Task: estimate the DFT-PBE result for CuAg2Co in #40 (uniaxially strained by -1% along [010]).
Answer: net magnetic moment μ 0.4 Bohr magnetons per atom

Task: estimate the PW91 result for FeNiB2 in Amm2 (-0.5% biaxial strain in the (001) plane).
Answer: net magnetic moment μ 0.2 Bohr magnetons per atom

Task: estimate the DFT (r2SCAN) result for Co3In2Bi2 in C2/m.
Answer: net magnetic moment μ 0.5 Bohr magnetons per atom

Task: estimate the DFT-PBEsol result for CoFe7 in #10.
Answer: net magnetic moment μ 2.2 Bohr magnetons per atom

Task: estimate the DFT-PBE result for fcc Ni.
Answer: net magnetic moment μ 0.6 Bohr magnetons per atom
Experiment gives it a saturation moment per atom of 0.6 μB (fcc).

Q: What does PW91 give for wolframite WNiO4 ((001) in-plane biaxial strain of +0.75%)?
A: The net magnetic moment μ is 0.3 Bohr magnetons per atom.

Task: estimate the DFT-PBEsol result for V2STe2 in #187 (shear strain of +3.6% between the [1-100] and [11-20] directions).
Answer: net magnetic moment μ 0.3 Bohr magnetons per atom

Q: What does DFT (r2SCAN) give for MgMn in Pm-3m?
A: The net magnetic moment μ is 0.0 Bohr magnetons per atom.

Q: What does DFT-PBE give for Ag2CuMn in #123 (remark: not the ground state)?
A: The net magnetic moment μ is 1.0 Bohr magnetons per atom.

Task: estimate the DFT (r2SCAN) result for VTiPb2S6 in #25.
Answer: net magnetic moment μ 0.1 Bohr magnetons per atom

Q: What does PBE+U give for Ni2CaP2O8 in #147?
A: The net magnetic moment μ is 0.0 Bohr magnetons per atom.

Q: What does DFT-PBE give for Fe3Ge in #221 (same cell size and shape as Fe3Si)?
A: The net magnetic moment μ is 1.6 Bohr magnetons per atom.
Measurements on unstrained Fe3Ge (cubic L1_2 (ε1), Pm-3m) find a saturation moment per atom of 1.65 μB (0 K).

Q: What does DFT-PBEsol give for Fe4C in #221?
A: The net magnetic moment μ is 1.5 Bohr magnetons per atom.

Q: What does DFT (r2SCAN) give for NiFe2 in #227?
A: The net magnetic moment μ is 1.9 Bohr magnetons per atom.

Q: What does DFT (LDA) give for Na2OsBr6 in Fm-3m?
A: The net magnetic moment μ is 0.1 Bohr magnetons per atom.

Task: estimate the DFT (r2SCAN) result for NiPtFe2 in #47 (same cell size and shape as Ru2PtNi).
Answer: net magnetic moment μ 1.8 Bohr magnetons per atom

Q: What does DFT (r2SCAN) give for maricite-type MnNaPO4 ((100) in-plane biaxial strain of -1.5%) (remark: not the ground state)?
A: The net magnetic moment μ is 0.7 Bohr magnetons per atom.

Q: What does DFT (r2SCAN) give for Cr4CdCaO8 in #59?
A: The net magnetic moment μ is 0.0 Bohr magnetons per atom.

Q: What does revPBE give for Ni5Fe2 in #12 ((001) in-plane biaxial strain of +4.5%)?
A: The net magnetic moment μ is 1.2 Bohr magnetons per atom.

Task: estimate the SCAN result for Co2Ge in #62 ((010) in-plane biaxial strain of +2%).
Answer: net magnetic moment μ 0.5 Bohr magnetons per atom

Q: What does DFT-PBEsol give for TiVN2 in #164 (remark: doubtful)?
A: The net magnetic moment μ is 0.1 Bohr magnetons per atom.

Task: estimate the DFT-PBEsol result for L11 CuNi ((0001) in-plane biaxial strain of -2%) (remark: doubtful).
Answer: net magnetic moment μ 0.0 Bohr magnetons per atom

Task: estimate the DFT-PBE result for Al8EuSr in #65 ((001) in-plane biaxial strain of -1.5%).
Answer: net magnetic moment μ 0.7 Bohr magnetons per atom

Task: estimate the DFT (LDA) result for Ti3Cr3C2N4 in P3m1 (remark: doubtful).
Answer: net magnetic moment μ 0.2 Bohr magnetons per atom